Crystal	Symmetry	Theory	Average interband contribution to Im(ε) in the 800–2500 nm range
Mg2RuIrP2	Ibam	r²SCAN	18
ErNiGe2	#71	r²SCAN	25
Ca2Au15Sn2	R-3m	r²SCAN	43
Zr4GaGe	#124	r²SCAN	31
β-tungsten monoboride	#63	r²SCAN	32
Sc2GaSi2	#127	r²SCAN	31
HfNb3Sn2C2	P3m1	r²SCAN	35
Au8InGa2	C2/m	r²SCAN	51
Co2Ga	#139	r²SCAN	19
Ti3Co2	#123	r²SCAN	30
TiIr4Ga3	#51	r²SCAN	31
ScTe4	#124	r2SCAN+rVV10	14
Rh4GeAs3	#6	r²SCAN	21
NiIr	#166	r²SCAN	81
Sr4Pt4Si	#86	r²SCAN	29
ScHf5Zn6	Immm	r²SCAN	26
La3Ir2Zn3	#63	r²SCAN	38
Pd2HfGe	#63	r²SCAN	18
BaPt4Ge4	#87	r²SCAN	21
Ti3CSb	Cmcm	r²SCAN	34
La2Ni4As3P	#115	r²SCAN	31
Hf2B3	Cmcm	r²SCAN	23
Sc6Ge2Te3S	#12	r²SCAN	8.2
Ba2Pt8P	Amm2	r²SCAN	40
MgIr6Ga5	Cmmm	r²SCAN	21
ScHfCu2Al4	#38	r²SCAN	34
Sc4PNS2	#10	r²SCAN	12
RbSnGeTe3	#63	r2SCAN+rVV10	4.9
BaScSb	#129	r2SCAN+rVV10	12
YNb2Ir2	#139	r²SCAN	22
VPdAl2	P4/mmm	r²SCAN	30
RhSn3	#64	r²SCAN	40